DFT results

Calculations on Ag2BeSnSe4 (space group I-4) with r2SCAN+rVV10 yield an rms displacement of Se along c at 298 K of 0.139 Å and a √⟨u_⊥c²⟩ of Se at 298 K of 0.122 Å.
With r2SCAN meta-GGA, we obtain for SrAl2H2 (space group P-3m1) an rms displacement of Sr along c at 298 K of 0.113 Å, a √⟨u_⊥c²⟩ of Sr at 298 K of 0.101 Å, an rms displacement of Al along c at 298 K of 0.103 Å, a √⟨u_⊥c²⟩ of Al at 298 K of 0.088 Å, an rms displacement of H along c at 298 K of 0.141 Å and a √⟨u_⊥c²⟩ of H at 298 K of 0.178 Å.
With r2SCAN+rVV10, we obtain for Ba3Al2P4 (space group C2/c) an RMS atomic displacement (Ba, a axis, 298 K) of 0.112 Å, an rms displacement of Ba along the b axis at 298 K of 0.106 Å, an rms displacement of Ba along c at 298 K of 0.132 Å, an RMS atomic displacement (Al, a axis, 298 K) of 0.096 Å, an rms displacement of Al along the b axis at 298 K of 0.086 Å and an rms displacement of Al along c at 298 K of 0.101 Å.
With r2SCAN+rVV10, we obtain for RbAuI3 (space group C2/m) an RMS atomic displacement (I, a axis, 298 K) of 0.184 Å, an rms displacement of I along the b axis at 298 K of 0.190 Å and an rms displacement of I along c at 298 K of 0.195 Å.
Calculations on andalusite (Al2SiO5) with r2SCAN meta-GGA yield an RMS atomic displacement (Al, a axis, 298 K) of 0.070 Å, an rms displacement of Al along the b axis at 298 K of 0.061 Å, an rms displacement of Al along c at 298 K of 0.055 Å, an RMS atomic displacement (Si, a axis, 298 K) of 0.056 Å, an rms displacement of Si along the b axis at 298 K of 0.051 Å and an rms displacement of Si along c at 298 K of 0.056 Å.
Calculations on SrHfTe3 (space group C2/m) with r2SCAN+rVV10 yield an RMS atomic displacement (Sr, a axis, 298 K) of 0.130 Å, an rms displacement of Sr along the b axis at 298 K of 0.120 Å, an rms displacement of Sr along c at 298 K of 0.137 Å, an RMS atomic displacement (Hf, a axis, 298 K) of 0.110 Å, an rms displacement of Hf along the b axis at 298 K of 0.102 Å and an rms displacement of Hf along c at 298 K of 0.129 Å.
With r2SCAN meta-GGA, we obtain for Li2PdP2O7 (space group Imma) an RMS atomic displacement (P, a axis, 298 K) of 0.106 Å, an rms displacement of P along the b axis at 298 K of 0.078 Å, an rms displacement of P along c at 298 K of 0.103 Å, an RMS atomic displacement (O, a axis, 298 K) of 0.123 Å, an rms displacement of O along the b axis at 298 K of 0.093 Å and an rms displacement of O along c at 298 K of 0.122 Å.
With r2SCAN+rVV10, we obtain for Ag2InGaSe4 (space group I-4) an rms displacement of Ag along c at 298 K of 0.200 Å, a √⟨u_⊥c²⟩ of Ag at 298 K of 0.204 Å, an rms displacement of In along c at 298 K of 0.131 Å, a √⟨u_⊥c²⟩ of In at 298 K of 0.134 Å, an rms displacement of Ga along c at 298 K of 0.123 Å and a √⟨u_⊥c²⟩ of Ga at 298 K of 0.124 Å.
With r2SCAN+U, we obtain for FeIn2PuO8 (space group Cmmm) an RMS atomic displacement (Fe, a axis, 298 K) of 0.062 Å, an rms displacement of Fe along the b axis at 298 K of 0.136 Å, an rms displacement of Fe along c at 298 K of 0.068 Å, an RMS atomic displacement (In, a axis, 298 K) of 0.069 Å, an rms displacement of In along the b axis at 298 K of 0.077 Å and an rms displacement of In along c at 298 K of 0.058 Å.
With r2SCAN meta-GGA, we obtain for SrNiSi3 (space group I4mm) an rms displacement of Sr along c at 298 K of 0.079 Å, a √⟨u_⊥c²⟩ of Sr at 298 K of 0.076 Å, an rms displacement of Ni along c at 298 K of 0.070 Å, a √⟨u_⊥c²⟩ of Ni at 298 K of 0.072 Å, an rms displacement of Si along c at 298 K of 0.075 Å and a √⟨u_⊥c²⟩ of Si at 298 K of 0.087 Å.
With r2SCAN+rVV10, we obtain for Cd2ZnSe2S (space group Cmc21) an RMS atomic displacement (Cd, a axis, 298 K) of 0.131 Å, an rms displacement of Cd along the b axis at 298 K of 0.136 Å, an rms displacement of Cd along c at 298 K of 0.143 Å, an RMS atomic displacement (Zn, a axis, 298 K) of 0.124 Å, an rms displacement of Zn along the b axis at 298 K of 0.119 Å and an rms displacement of Zn along c at 298 K of 0.121 Å.
With r2SCAN+rVV10, we obtain for Ba2MnS3 (space group Pnma) an RMS atomic displacement (Ba, a axis, 298 K) of 0.102 Å, an rms displacement of Ba along the b axis at 298 K of 0.093 Å, an rms displacement of Ba along c at 298 K of 0.098 Å, an RMS atomic displacement (Mn, a axis, 298 K) of 0.098 Å, an rms displacement of Mn along the b axis at 298 K of 0.097 Å and an rms displacement of Mn along c at 298 K of 0.100 Å.
With r2SCAN meta-GGA, we obtain for LaCu2O4 (space group C2/c) an RMS atomic displacement (O, a axis, 298 K) of 0.088 Å, an rms displacement of O along the b axis at 298 K of 0.071 Å and an rms displacement of O along c at 298 K of 0.086 Å.
Calculations on Ba2SrB6O12 (space group R-3c) with r2SCAN meta-GGA yield an rms displacement of Ba along c at 298 K of 0.126 Å, a √⟨u_⊥c²⟩ of Ba at 298 K of 0.094 Å, an rms displacement of Sr along c at 298 K of 0.112 Å, a √⟨u_⊥c²⟩ of Sr at 298 K of 0.096 Å, an rms displacement of B along c at 298 K of 0.135 Å and a √⟨u_⊥c²⟩ of B at 298 K of 0.090 Å.
Calculations on YPt5Al2 (space group I4/mmm) with r2SCAN meta-GGA yield an rms displacement of Y along c at 298 K of 0.064 Å, a √⟨u_⊥c²⟩ of Y at 298 K of 0.067 Å, an rms displacement of Pt along c at 298 K of 0.071 Å, a √⟨u_⊥c²⟩ of Pt at 298 K of 0.068 Å, an rms displacement of Al along c at 298 K of 0.076 Å and a √⟨u_⊥c²⟩ of Al at 298 K of 0.070 Å.
With r2SCAN+U, we obtain for CsMnF4 (space group P4/n) an rms displacement of Cs along c at 298 K of 0.167 Å, a √⟨u_⊥c²⟩ of Cs at 298 K of 0.131 Å, an rms displacement of Mn along c at 298 K of 0.096 Å, a √⟨u_⊥c²⟩ of Mn at 298 K of 0.088 Å, an rms displacement of F along c at 298 K of 0.145 Å and a √⟨u_⊥c²⟩ of F at 298 K of 0.147 Å.
With r2SCAN meta-GGA, we obtain for TbAl (space group Pbcm) an RMS atomic displacement (Tb, a axis, 298 K) of 0.085 Å, an rms displacement of Tb along the b axis at 298 K of 0.087 Å, an rms displacement of Tb along c at 298 K of 0.091 Å, an RMS atomic displacement (Al, a axis, 298 K) of 0.089 Å, an rms displacement of Al along the b axis at 298 K of 0.087 Å and an rms displacement of Al along c at 298 K of 0.089 Å.
With r2SCAN+rVV10, we obtain for BeGeSb2 (space group I-42d) an rms displacement of Be along c at 298 K of 0.102 Å, a √⟨u_⊥c²⟩ of Be at 298 K of 0.104 Å, an rms displacement of Ge along c at 298 K of 0.092 Å, a √⟨u_⊥c²⟩ of Ge at 298 K of 0.093 Å, an rms displacement of Sb along c at 298 K of 0.090 Å and a √⟨u_⊥c²⟩ of Sb at 298 K of 0.091 Å.
Calculations on CaNb2O6 (space group Pbcn) with r2SCAN meta-GGA yield an RMS atomic displacement (O, a axis, 298 K) of 0.087 Å, an rms displacement of O along the b axis at 298 K of 0.089 Å and an rms displacement of O along c at 298 K of 0.085 Å.
With r2SCAN meta-GGA, we obtain for Ag6SiO4(SO4) (space group I41/amd) an rms displacement of O along c at 298 K of 0.122 Å and a √⟨u_⊥c²⟩ of O at 298 K of 0.115 Å.
With r2SCAN meta-GGA, we obtain for BaSrTa2O7 (space group Immm) an RMS atomic displacement (Ba, a axis, 298 K) of 0.079 Å, an rms displacement of Ba along the b axis at 298 K of 0.081 Å, an rms displacement of Ba along c at 298 K of 0.105 Å, an RMS atomic displacement (Sr, a axis, 298 K) of 0.077 Å, an rms displacement of Sr along the b axis at 298 K of 0.082 Å and an rms displacement of Sr along c at 298 K of 0.091 Å.
Calculations on Cs2LiAsO4 (space group Cmc21) with r2SCAN meta-GGA yield an RMS atomic displacement (Cs, a axis, 298 K) of 0.125 Å, an rms displacement of Cs along the b axis at 298 K of 0.148 Å, an rms displacement of Cs along c at 298 K of 0.140 Å, an RMS atomic displacement (Li, a axis, 298 K) of 0.122 Å, an rms displacement of Li along the b axis at 298 K of 0.141 Å and an rms displacement of Li along c at 298 K of 0.126 Å.
With r2SCAN meta-GGA, we obtain for ZrGe2 (space group Cmcm) an RMS atomic displacement (Zr, a axis, 298 K) of 0.062 Å, an rms displacement of Zr along the b axis at 298 K of 0.064 Å, an rms displacement of Zr along c at 298 K of 0.062 Å, an RMS atomic displacement (Ge, a axis, 298 K) of 0.071 Å, an rms displacement of Ge along the b axis at 298 K of 0.080 Å and an rms displacement of Ge along c at 298 K of 0.068 Å.
Calculations on monoclinic LaS2 with r2SCAN meta-GGA yield an RMS atomic displacement (La, a axis, 298 K) of 0.086 Å, an rms displacement of La along the b axis at 298 K of 0.083 Å, an rms displacement of La along c at 298 K of 0.081 Å, an RMS atomic displacement (S, a axis, 298 K) of 0.088 Å, an rms displacement of S along the b axis at 298 K of 0.097 Å and an rms displacement of S along c at 298 K of 0.092 Å.